Simulation summary

Compound & Symmetry & System & Method & Nearest-neighbour Ge–O distance, charge state +4 [Å] & Δr(Ge) from the lattice site, q = +4 [Å] & Nearest-neighbour Ge–O distance, charge state +3 [Å] & Δr(Ge) from the lattice site, q = +3 [Å] & Nearest-neighbour Ge–O distance, charge state 0 [Å] & Δr(Ge) from the lattice site, q = 0 [Å] \\
\hline
orthorhombic PbZrO$_{3}$ (lead zirconium oxide) & Pbam, No. 55 & Ge$_\text{Zr}$ defect & HSE06 & 1.77 & 0.26 & 1.76 & 0.53 & 1.82 & 0.19 \\